Within DFT-HSE06, Ti5Ni6Cu (Immm) is found to have a density of states within about 0.4 eV of the Fermi level of 0.566 states/eV per atom. Ga4NbO8 (C2/m, #12) was studied in DFT-PBEsol, where its density of states within about 0.4 eV of the Fermi level equals 0.157 states/eV per atom. Within DFT-HSE06, TiCr2RuC2 (P6_3/mmc, #194) (remark: doubtful: the cells may be in different spin or electronic states, so their differences needn't come from the stated change) is found to have a density of states within about 0.4 eV of the Fermi level of 0.600 states/eV per atom. Within DFT-PBEsol, La2NiSb (Pnma, #62) is found to have a density of states within about 0.4 eV of the Fermi level of 0.831 states/eV per atom, a shear modulus (Hill average) of 27.28 GPa, a Young's modulus (Hill average) of 71.19 GPa, a Poisson's ratio (Hill average) of 0.305, a longitudinal speed of sound in a polycrystal of 3.681 km/s and a transverse speed of sound in a polycrystal of 1.950 km/s. Within HISS, InSbSe4 (P1) is found to have a density of states within about 0.4 eV of the Fermi level of 0.271 states/eV per atom. Sr6AgPt (P-3, #147) was studied in DFT (LDA), where its density of states within about 0.4 eV of the Fermi level equals 0.620 states/eV per atom. ZrNbSnS6 (P-31c, #163) was studied in rev-vdW-DF2, where its density of states within about 0.4 eV of the Fermi level equals 0.260 states/eV per atom. ordered NbMo0.5W0.5Se4 (Pm, #6) ((001)-plane biaxial strain: -1%) was studied in DFT (LDA), where its density of states within about 0.4 eV of the Fermi level equals 0.416 states/eV per atom. SiNiGe (Pnma, #62) was studied in LAK, where its density of states within about 0.4 eV of the Fermi level equals 0.312 states/eV per atom. Within DFT-PBEsol, GdY3Ti4O12 (Pm, #6) (remark: not the ground state) is found to have a density of states within about 0.4 eV of the Fermi level of 0.578 states/eV per atom, a spin polarisation near the Fermi level of 11.26 % and a largest spin moment on one atom of 6.758 μB. Within DFT-HSE06, Hf3NbO8 (Cmmm) (+2% uniaxial strain along [001], other dimensions held) (remark: doubtful: a missing or small moment may come from starting with too little spin, or none) is found to have a density of states within about 0.4 eV of the Fermi level of 0.248 states/eV per atom. FePt6Au (I4/mmm, #139) (lattice parameters set to FePt6Cu values) was studied in DFT-r2SCAN, where its density of states within about 0.4 eV of the Fermi level equals 0.934 states/eV per atom and its largest spin moment on one atom equals 3.474 μB. Within DFT-PBEsol, Ti5C6 (Cmmm) is found to have a density of states within about 0.4 eV of the Fermi level of 0.386 states/eV per atom. PbSi6CGe6 (R3m, #160) was studied in SG4 (remark: doubtful), where its density of states within about 0.4 eV of the Fermi level equals 0.140 states/eV per atom. V10Ru (C2/m, #12) ((001)-plane biaxial strain: +1%) was studied in DFT-HSE06, where its density of states within about 0.4 eV of the Fermi level equals 0.876 states/eV per atom, its energy relative to the unstrained cell equals 1.465 meV/atom and its mean in-plane stress, positive in tension equals 1.567 GPa. YNi4B (P6/mmm, #191) ((0001)-plane biaxial strain: +0.5%) was studied in DFT-r2SCAN, where its density of states within about 0.4 eV of the Fermi level equals 0.565 states/eV per atom, its energy relative to the unstrained cell equals 0.551 meV/atom and its mean in-plane stress, positive in tension equals 1.610 GPa. CrPtPdNi (P2/m) (+1.6% biaxial strain in the (010) plane) was studied in DFT-PBEsol, where its density of states within about 0.4 eV of the Fermi level equals 1.280 states/eV per atom, its largest spin moment on one atom equals 2.862 μB, its energy relative to the unstrained cell equals 8.056 meV/atom and its mean in-plane stress, positive in tension equals 5.976 GPa. Sc2CrNi9 (P4/mmm, #123) (ε_[001] = +0.5%, uniaxial) was studied in DFT-r2SCAN, where its density of states within about 0.4 eV of the Fermi level equals 0.818 states/eV per atom, its spin polarisation near the Fermi level equals 50.18 % and its largest spin moment on one atom equals 2.177 μB. Within DFT-PBEsol, Mg4La4BiSb3O2 (Amm2, #38) is found to have a density of states within about 0.4 eV of the Fermi level of 0.461 states/eV per atom, a shear modulus (Hill average) of 40.27 GPa, a Young's modulus (Hill average) of 101.4 GPa, a Poisson's ratio (Hill average) of 0.259, a longitudinal speed of sound in a polycrystal of 4.375 km/s and a transverse speed of sound in a polycrystal of 2.496 km/s. Within optPBE-vdW, Ti6MoAl5 (Cmmm, #65) is found to have a density of states within about 0.4 eV of the Fermi level of 0.949 states/eV per atom. Within r²SCAN+D4, Ga3B5N5P3 (P3m1) (on the lattice of Al3B5N5P3) is found to have a density of states within about 0.4 eV of the Fermi level of 0.261 states/eV per atom. Within TM, NiAg (Pmma) (spins ferromagnetic) is found to have a density of states within about 0.4 eV of the Fermi level of 1.254 states/eV per atom, a spin polarisation near the Fermi level of -38.56 % and a largest spin moment on one atom of 0.346 μB. MnBPb (P2_1/m, #11) (up-up-down-down spin configuration) was studied in DFT-PBEsol, where its density of states within about 0.4 eV of the Fermi level equals 0.787 states/eV per atom, its largest spin moment on one atom equals 2.044 μB and its energy relative to the parallel start equals 69.61 meV per Mn atom. Within DFT-PBEsol, Mn3Fe3PdNi (Cmme, #67) is found to have a density of states within about 0.4 eV of the Fermi level of 1.152 states/eV per atom, a spin polarisation near the Fermi level of 15.92 %, a largest spin moment on one atom of 2.830 μB and an energy relative to the C2/m order of -12.46 meV/atom. Ru4CoIr7 (C2, #5) (ε_[010] = -3.6%, uniaxial) was studied in DFT-HSE06, where its density of states within about 0.4 eV of the Fermi level equals 0.686 states/eV per atom, its energy relative to the unstrained cell equals 40.25 meV/atom and its uniaxial stress, positive in tension equals -27.72 GPa. Within DFT-HSE06, W4ReMo3Sn4 (Amm2, #38) ((100)-plane biaxial strain: +0.75%) is found to have a density of states within about 0.4 eV of the Fermi level of 0.317 states/eV per atom, an energy relative to the unstrained cell of 2.333 meV/atom and a mean in-plane stress, positive in tension of 2.638 GPa. InB6N4As3 (Imm2, #44) ((010)-plane biaxial strain: -2.4%) was studied in TPSS, where its density of states within about 0.4 eV of the Fermi level equals 0.066 states/eV per atom. C10H8Cl2AgI2N2 (P-1) was studied in DFT (LDA), where its density of states within about 0.4 eV of the Fermi level equals 0.110 states/eV per atom. NbS2 (niobium(IV) sulfide) (P6_3/mmc, #194) was studied in r²SCAN+rVV10, where its density of states within about 0.4 eV of the Fermi level equals 0.578 states/eV per atom. Ti3VS6Se2 (P3m1, #156) was studied in DFT (LDA), where its density of states within about 0.4 eV of the Fermi level equals 0.567 states/eV per atom, its spin polarisation near the Fermi level equals -5.69 % and its largest spin moment on one atom equals 0.661 μB. Within DFT-HSE06, Lu6Zn4CdSi (Cmmm) is found to have a density of states within about 0.4 eV of the Fermi level of 0.457 states/eV per atom. La3Ni2O6 (I4/mmm) (+2.4% biaxial strain in the (001) plane, other dimensions held) was studied in GAM, where its density of states within about 0.4 eV of the Fermi level equals 0.747 states/eV per atom.